DFT results

compound & symmetry & theory & remark & energy of mixing from MgHfPd2 and MgTiPd2 in the P4/mmm structure [meV/atom] \\
\hline
Mg3Hf2TiPd6 & Cmmm & GGA-PBEsol & doubtful: the cell and its end members may not have kept one structure & 6.205 \\